We ran RPBE on r2SCAN+rVV10 geometries on a zero-bias MIM junction of FE Hf0.5Zr0.5O2(001) (Pca2_1) with Mo(110) on both sides (t = 8 cation layers, ordered alloy, bcc Mo strained to film, monodomain, abrupt interfaces, P = 0 for cubic fluorite, +1/2 O per outermost cation at top interface, P up (toward top)) (remark: not checked against measurements) and found that its out-of-plane electric field E_z inside the film (negative if antiparallel to P) is 0.0 MV/cm.
When a shorted metal-ferroelectric-metal structure of Pca2_1 Hf0.5Zr0.5O2(001) with Ti-terminated TiN(111) as top and bottom electrodes (8 cation planes thick, ordered alloy, rock-salt TiN strained to fit the film, abrupt single-domain model, polarization counted from cubic fluorite, with Zr in place of all the outermost cations at its top interface, polarized away from the top interface) is calculated with TASK on r2SCAN+rVV10 geometries (remark: not checked against measurements; the film became distorted at an interface), the out-of-plane electric field E_z inside the film (negative if antiparallel to P) is -3.8 MV/cm.